Relaxed structures from a DFT study of an O vacancy near the interface of orthorhombic HfO2(100) on amorphous Al2O3

They can include metastable forms and reference structures, such as a clean host or a free molecule. Learned potentials proposed many of the starting structures, and made any amorphous part.

A periodic cell (Al54Hf50O180, charge -2), relaxed in HSE06:
284
Lattice="11.2608 0 0 0.0512 11.2991 0 0 0 24.4026" pbc="T T T"
O 7.099 3.893 0.019
O 6.178 1.562 0.118
O 8.619 6.169 0.139
O 3.626 8.131 0.135
O 7.468 8.692 0.131
O 4.482 10.712 0.066
O 1.393 3.41 0.18
O 4.677 4.477 0.236
O 10.026 10.072 0.356
O 8.905 2.165 0.458
O 11.108 6.497 0.506
O 1.815 10.991 0.499
Hf 6.395 11.038 0.96
Hf 1.935 1.677 1.143
Hf 4.159 6.354 1.07
Hf 8.721 4.35 1.171
Hf 11.019 8.357 1.207
Hf 1.04 5.093 1.426
Hf 9.824 0.67 1.537
Hf 5.602 3.075 1.485
Hf 3.213 9.711 1.465
Hf 7.534 7.147 1.589
O 3.785 1.851 1.828
O 8.155 10.957 1.968
O 10.548 4.088 2.091
O 1.466 8.602 2.068
O 9.446 7.84 2.449
O 5.065 10.205 2.409
O 0.435 1.179 2.472
O 2.796 5.668 2.517
O 5.706 6.79 2.471
O 7.433 3.353 2.636
O 6.054 1.234 2.721
O 1.623 3.419 2.768
O 3.682 8.117 2.803
O 10.565 10.235 2.809
O 4.91 4.075 3.145
O 0.387 6.348 3.123
O 7.16 8.699 3.119
O 2.635 10.951 3.095
O 9.409 1.724 3.256
Hf 4.358 0.595 3.706
Hf 11.097 2.913 3.743
Hf 6.696 5.163 3.684
Hf 8.803 9.674 3.704
Hf 2.056 7.402 3.795
Hf 9.78 6.369 4.029
Hf 5.37 8.394 3.981
Hf 7.548 1.86 4.103
Hf 3.099 4.081 4.08
Hf 0.81 10.88 4.072
O 3.201 2.021 4.609
O 9.941 4.316 4.657
O 0.958 8.852 4.67
O 7.748 11.094 4.671
O 5.467 6.49 4.803
O 0.171 1.302 5.111
O 2.414 5.799 5.118
O 9.193 8.111 5.092
O 4.694 10.32 5.078
O 6.908 3.569 5.188
O 8.085 5.823 5.35
O 5.787 1.286 5.359
O 1.302 3.542 5.373
O 3.555 8.039 5.399
O 10.349 10.352 5.405
O 11.082 6.563 5.826
O 6.588 8.791 5.802
O 2.106 11.059 5.817
O 8.814 2.047 5.853
O 4.267 4.236 5.87
Hf 1.959 1.791 6.349
Hf 6.475 10.816 6.326
Hf 8.699 4.091 6.371
Hf 4.221 6.306 6.398
Hf 10.963 8.598 6.369
Hf 9.94 0.616 6.699
Hf 5.49 2.861 6.713
Hf 0.957 5.123 6.69
Hf 7.732 7.383 6.689
Hf 3.274 9.636 6.679
O 3.77 1.692 7.292
O 10.531 3.966 7.299
O 6.059 6.234 7.303
O 1.527 8.544 7.296
O 8.281 10.763 7.305
O 0.47 1.113 7.707
O 2.717 5.635 7.716
O 7.254 3.398 7.775
O 9.5 7.924 7.755
O 5.045 10.154 7.772
O 6.129 1.136 8.01
O 1.614 3.362 8.019
O 8.425 5.641 7.97
O 3.892 7.909 7.995
O 10.621 10.156 7.997
O 9.383 1.732 8.494
O 4.9 3.962 8.488
O 0.391 6.255 8.46
O 7.163 8.477 8.464
O 2.702 10.745 8.486
Hf 4.373 0.566 8.992
Hf 11.071 2.844 8.998
Hf 6.606 5.125 8.993
Hf 2.118 7.354 8.971
Hf 8.829 9.67 9.03
Hf 3.087 3.998 9.327
Hf 9.847 6.359 9.324
Hf 0.842 10.764 9.261
Hf 7.569 1.832 9.39
Hf 5.369 8.532 9.374
O 5.353 6.494 9.842
O 3.199 1.954 9.914
O 0.942 8.762 9.913
O 10.031 4.327 9.989
O 7.696 11.105 9.964
O 2.439 5.717 10.232
O 0.205 1.186 10.276
O 6.967 3.559 10.366
O 9.263 8.085 10.399
O 8.031 5.844 10.525
O 4.732 10.294 10.485
O 3.51 8.03 10.646
O 10.278 10.383 10.595
O 5.72 1.321 10.677
O 1.308 3.462 10.682
O 6.726 8.841 11.02
O 8.848 2.018 11.162
O 4.332 4.227 11.222
O 11.068 6.584 11.18
O 2.108 10.881 11.179
Hf 1.886 1.56 11.475
Hf 8.603 4.131 11.624
Hf 4.086 6.257 11.602
Hf 11.015 8.708 11.613
Hf 6.498 10.809 11.663
Hf 0.804 5.028 11.864
Hf 7.841 7.375 11.936
Hf 9.986 0.604 12.122
Hf 3.386 9.512 12.083
Hf 5.341 2.729 12.157
O 5.886 6.767 12.348
O 10.414 4.089 12.64
O 3.412 1.963 12.719
O 2.354 5.899 12.714
O 8.402 10.63 12.664
O 1.492 8.497 12.768
O 0.411 1.624 12.89
O 7.095 3.381 12.953
O 8.313 5.675 13.081
O 9.642 8.049 13.092
O 11.061 10.301 13.08
O 6.104 0.921 13.166
O 5.193 9.781 13.175
O 3.808 7.682 13.405
O 7.365 8.211 13.813
O 9.413 1.932 13.893
Al 10.942 2.946 13.919
O 1.372 3.853 13.878
Al 5.613 7.747 13.878
O 2.855 10.402 13.875
Al 2.105 7.134 14.019
Al 8.65 9.468 14.034
O 4.406 3.761 14.132
Al 2.887 2.867 14.152
Al 1.188 9.873 14.159
Al 7.91 2.699 14.333
O 0.313 6.337 14.445
Al 7.668 5.691 14.72
Al 10.132 7.315 14.698
Al 6.372 0.321 14.788
O 5.919 6.039 14.797
Al 4.201 9.909 14.972
Al 4.461 5.131 15.19
O 7.75 10.501 15.22
O 2.753 5.79 15.335
O 1.582 8.39 15.267
O 8.093 4.1 15.404
Al 0.976 4.933 15.377
O 10 9.007 15.36
O 6.98 1.792 15.462
O 2.312 2.092 15.523
O 5.245 8.48 15.47
O 10.786 3.825 15.574
O 0.765 10.935 15.6
O 8.887 6.569 15.709
O 5.048 11.284 15.771
Al 1.625 0.9 16.491
O 3.227 9.91 16.498
Al 10.97 9.917 16.549
Al 9.359 3.934 16.657
O 4.42 4.862 16.946
Al 2.208 8.61 16.922
Al 8.17 10.252 16.914
Al 6.087 8.102 16.978
Al 7.301 1.974 17.155
O 1.16 5.219 17.202
O 9.044 2.289 17.299
O 7.819 8.583 17.291
O 6.623 6.423 17.418
O 9.765 10.832 17.401
Al 2.909 5.648 17.466
Al 4.326 10.968 17.461
Al 8.526 6.847 17.638
O 7.244 0.279 17.707
O 0.436 1.357 17.742
O 3.098 7.364 17.744
O 2.778 0.657 17.825
O 0.722 9.146 17.781
O 6.419 3.209 17.857
Al 5.909 4.837 17.91
O 5.329 9.387 17.899
O 8.991 5.058 17.966
O 10.284 7.153 18.227
Al 10.036 1.134 18.275
Al 0.205 5.851 18.564
O 5.031 0.287 18.993
Al 1.626 1.104 19.144
O 3.1 5.344 19.286
Al 0.039 8.33 19.28
Al 6.868 0.116 19.426
O 1.214 6.998 19.448
Al 4.993 9.208 19.589
O 1.675 2.861 19.713
O 5.828 4.924 19.674
O 7.95 6.785 19.712
O 10.178 2.156 19.773
O 10.82 4.76 19.776
Al 3.05 7.235 19.751
O 3.214 9.186 19.805
O 8.805 0.22 19.882
O 4.981 7.468 19.851
O 0.526 11.153 19.936
Al 9.012 5.149 19.959
O 9.778 8.89 20.112
Al 3.049 3.885 20.236
O 6.807 1.627 20.328
O 4.434 2.824 20.31
O 8.083 3.716 20.297
O 6.424 9.986 20.331
Al 4.414 1.074 20.432
Al 0.102 3.233 20.416
Al 6.282 6.442 20.358
O 2.733 0.563 20.484
Al 6.251 3.369 20.489
Al 8.584 2.008 20.611
Al 10.225 10.563 20.641
Al 2.055 10.214 20.727
O 0.814 8.928 20.943
Al 8.876 7.69 21.149
O 9.286 5.993 21.562
O 3.021 7.173 21.786
O 4.977 0.282 21.93
O 2.516 4.303 21.92
O 7.693 8.674 22.035
O 0.229 2.793 22.115
O 6.375 6.226 22.091
Al 6.302 10.232 22.096
O 6.208 3.468 22.281
O 8.732 2.058 22.366
O 0.471 6.357 22.419
Al 0.282 8.11 22.397
O 2.781 10.068 22.39
O 10.26 10.577 22.378
O 5.285 8.832 22.548
Al 2.125 5.904 22.646
Al 3.586 8.53 22.817
Al 1.793 3 22.922
O 9.832 8.008 22.858
Al 3.632 0.151 23.103
Al 6.583 7.732 23.172
Al 10.023 6.002 23.304
O 7.406 10.857 23.347
O 2.745 1.626 23.376
Al 7.303 2.412 23.413
Al 10.14 2.513 23.428
Al 6.036 4.932 23.408
Al 8.784 9.562 23.406
O 9.994 4.249 23.778
O 0.816 8.948 23.808
Al 0.247 10.688 23.793
O 11.108 1.138 24.207
O 2.418 5.831 24.361
O 5.937 6.586 24.377

A periodic cell (Al54Hf50O180, charge -2), relaxed in HSE06:
284
Lattice="11.2608 0 0 0.0512 11.2991 0 0 0 24.4026" pbc="T T T"
O 6.1 1.576 0.101
O 3.602 8.127 0.124
O 7.477 8.548 0.12
O 4.48 10.69 0.088
O 1.342 3.364 0.16
O 6.98 3.895 0.192
O 8.835 2.09 0.425
O 10.037 9.968 0.404
O 10.871 6.349 0.462
O 1.798 10.933 0.524
O 4.337 4.302 0.611
Hf 4.149 6.242 1.017
Hf 6.353 11.084 0.974
Hf 1.887 1.634 1.133
Hf 8.824 4.302 1.102
Hf 11.049 8.199 1.241
Hf 1.028 5.041 1.421
Hf 5.501 3.053 1.522
Hf 3.234 9.665 1.464
Hf 9.799 0.589 1.558
Hf 7.638 7.052 1.64
O 3.73 1.701 1.877
O 10.571 3.941 2.027
O 8.115 10.887 1.963
O 5.931 6.108 2.138
O 1.519 8.575 2.058
O 9.387 7.912 2.423
O 0.415 1.134 2.489
O 2.741 5.641 2.547
O 5.03 10.223 2.479
O 6.058 1.227 2.722
O 7.377 3.495 2.652
O 3.832 7.971 2.741
O 1.602 3.39 2.761
O 10.496 10.247 2.868
O 0.322 6.454 2.962
O 7.022 8.616 3.1
O 9.348 1.714 3.221
O 2.622 10.852 3.164
O 4.878 3.89 3.315
Hf 4.303 0.644 3.701
Hf 2.076 7.381 3.734
Hf 8.706 9.633 3.689
Hf 11.07 2.865 3.751
Hf 6.636 5.191 3.866
Hf 9.618 6.3 3.935
Hf 7.514 1.896 4.093
Hf 3.058 4.074 4.093
Hf 5.289 8.629 4.072
Hf 0.781 10.839 4.093
O 3.117 2.006 4.638
O 9.85 4.265 4.593
O 0.928 8.81 4.644
O 5.393 6.595 4.69
O 7.681 11.09 4.656
O 0.126 1.285 5.124
O 2.379 5.822 5.116
O 9.111 8.093 5.08
O 4.654 10.373 5.129
O 6.891 3.56 5.245
O 5.75 1.318 5.357
O 1.246 3.551 5.373
O 8.052 5.78 5.417
O 3.505 8.097 5.377
O 10.321 10.321 5.436
O 11.037 6.533 5.789
O 6.548 8.834 5.837
O 8.778 2.018 5.853
O 4.246 4.281 5.893
O 2.046 11.055 5.86
Hf 10.938 8.548 6.328
Hf 1.917 1.798 6.368
Hf 8.695 4.062 6.404
Hf 4.185 6.347 6.374
Hf 6.46 10.875 6.358
Hf 9.925 0.595 6.708
Hf 5.456 2.882 6.728
Hf 0.932 5.151 6.679
Hf 7.72 7.404 6.685
Hf 3.226 9.66 6.717
O 3.741 1.699 7.298
O 10.523 3.971 7.293
O 6.025 6.232 7.256
O 1.493 8.546 7.296
O 8.255 10.774 7.317
O 0.444 1.121 7.729
O 2.704 5.666 7.705
O 7.234 3.407 7.793
O 9.481 7.929 7.752
O 5.025 10.174 7.796
O 6.109 1.153 8.011
O 1.599 3.376 8.019
O 8.399 5.654 7.985
O 3.872 7.928 7.984
O 10.59 10.168 8.022
O 9.363 1.758 8.493
O 4.883 3.968 8.503
O 0.37 6.267 8.454
O 7.147 8.472 8.467
O 2.679 10.754 8.513
Hf 4.355 0.583 9.006
Hf 11.057 2.854 9.005
Hf 6.586 5.145 8.99
Hf 2.098 7.367 8.969
Hf 8.811 9.677 9.04
Hf 3.067 4.013 9.327
Hf 9.827 6.374 9.325
Hf 0.808 10.775 9.275
Hf 7.556 1.853 9.401
Hf 5.352 8.557 9.374
O 5.335 6.514 9.827
O 3.18 1.971 9.917
O 0.928 8.772 9.921
O 10.014 4.342 9.984
O 7.686 11.123 9.966
O 2.421 5.733 10.229
O 0.183 1.202 10.293
O 6.948 3.584 10.374
O 9.254 8.099 10.405
O 8.015 5.863 10.527
O 4.719 10.316 10.499
O 3.5 8.051 10.641
O 10.267 10.393 10.611
O 5.708 1.339 10.677
O 1.293 3.476 10.683
O 6.717 8.861 11.013
O 8.833 2.034 11.165
O 4.318 4.248 11.222
O 11.057 6.597 11.182
O 2.091 10.896 11.193
Hf 1.876 1.574 11.481
Hf 8.595 4.153 11.625
Hf 4.079 6.278 11.596
Hf 11.01 8.72 11.624
Hf 6.492 10.828 11.668
Hf 0.802 5.048 11.863
Hf 7.834 7.395 11.937
Hf 9.979 0.621 12.13
Hf 3.381 9.531 12.089
Hf 5.338 2.756 12.155
O 5.88 6.787 12.341
O 10.412 4.105 12.637
O 3.413 1.972 12.712
O 2.351 5.924 12.708
O 8.396 10.642 12.667
O 1.487 8.515 12.777
O 0.409 1.635 12.9
O 7.092 3.404 12.951
O 8.312 5.696 13.075
O 9.644 8.063 13.105
O 11.051 10.317 13.095
O 6.113 0.944 13.168
O 5.194 9.803 13.179
O 3.808 7.705 13.399
O 7.363 8.23 13.811
O 9.412 1.95 13.89
Al 10.944 2.964 13.915
O 1.384 3.863 13.87
Al 5.612 7.763 13.876
O 2.855 10.419 13.881
Al 2.112 7.151 14.022
Al 8.659 9.481 14.037
Al 2.897 2.875 14.146
O 4.417 3.77 14.118
Al 1.188 9.887 14.167
Al 7.905 2.711 14.325
O 0.324 6.351 14.449
Al 7.672 5.713 14.716
Al 10.143 7.329 14.71
Al 6.386 0.332 14.785
O 5.923 6.055 14.788
Al 4.206 9.927 14.974
Al 4.471 5.14 15.18
O 7.77 10.519 15.225
O 2.772 5.805 15.314
O 1.592 8.403 15.276
O 8.098 4.117 15.386
Al 1.001 4.944 15.367
O 10.014 9.019 15.376
O 6.993 1.8 15.463
O 2.337 2.096 15.519
O 5.247 8.495 15.47
O 10.801 3.844 15.563
O 0.778 10.944 15.613
O 8.89 6.585 15.708
O 5.065 11.294 15.773
Al 1.664 0.9 16.492
O 3.242 9.923 16.504
Al 9.369 3.954 16.627
Al 10.996 9.915 16.566
O 4.435 4.855 16.933
Al 2.232 8.615 16.932
Al 8.196 10.266 16.917
Al 6.091 8.123 16.977
Al 7.324 1.98 17.153
O 1.204 5.207 17.188
O 9.073 2.306 17.268
O 7.827 8.601 17.284
O 6.61 6.441 17.417
O 9.794 10.846 17.417
Al 2.941 5.643 17.477
Al 4.355 10.985 17.467
O 7.288 0.294 17.722
O 0.486 1.365 17.747
Al 8.541 6.873 17.654
O 3.119 7.36 17.745
O 2.808 0.66 17.829
O 6.436 3.214 17.84
O 0.746 9.147 17.798
Al 5.925 4.836 17.897
O 8.99 5.064 17.935
O 5.335 9.405 17.909
Al 10.084 1.166 18.219
O 10.331 7.135 18.202
Al 0.254 5.839 18.546
O 5.063 0.35 18.974
Al 1.671 1.079 19.161
O 3.137 5.327 19.294
Al 0.059 8.309 19.292
Al 6.883 0.125 19.438
O 1.241 6.977 19.452
O 8.011 6.831 19.595
Al 4.987 9.206 19.598
O 1.725 2.832 19.733
O 10.867 4.687 19.693
O 5.894 4.934 19.668
O 10.199 2.086 19.765
Al 3.066 7.223 19.769
O 4.994 7.465 19.837
O 3.216 9.173 19.818
Al 9.067 5.115 19.861
O 8.767 0.172 19.972
O 0.559 11.14 19.974
O 9.801 8.867 20.118
O 8.158 3.676 20.231
Al 6.36 6.491 20.239
Al 3.082 3.879 20.268
O 6.392 10.005 20.326
O 6.802 1.638 20.355
O 4.494 2.858 20.422
Al 0.127 3.179 20.393
O 2.792 0.544 20.492
Al 4.474 1.093 20.453
Al 6.331 3.402 20.519
Al 8.599 1.961 20.62
Al 2.065 10.203 20.75
Al 10.231 10.539 20.668
O 0.832 8.898 20.959
Al 8.83 7.677 21.139
O 9.363 5.967 21.427
O 3.035 7.146 21.777
O 2.504 4.286 21.936
O 6.774 6.417 21.921
O 5.014 0.294 21.961
O 7.738 8.828 22.025
O 0.239 2.723 22.096
Al 6.357 10.245 22.105
O 6.5 3.637 22.301
O 8.725 1.986 22.371
O 0.461 6.323 22.394
Al 0.24 8.076 22.387
O 2.78 10.05 22.413
O 10.297 10.505 22.416
O 5.289 8.858 22.516
Al 2.116 5.894 22.639
O 9.785 7.918 22.843
Al 3.601 8.503 22.816
Al 1.797 2.967 22.918
Al 3.653 0.13 23.103
Al 6.57 7.771 23.137
Al 9.991 5.938 23.181
Al 6.728 5.156 23.292
O 2.732 1.585 23.396
Al 10.147 2.411 23.39
Al 7.348 2.417 23.518
Al 8.779 9.512 23.452
O 7.387 10.829 23.468
O 9.944 4.161 23.695
O 0.787 8.835 23.842
Al 0.252 10.594 23.843
O 5.664 6.459 24.016
O 11.082 1.068 24.241
O 8.274 5.945 24.158
O 2.31 5.852 24.37
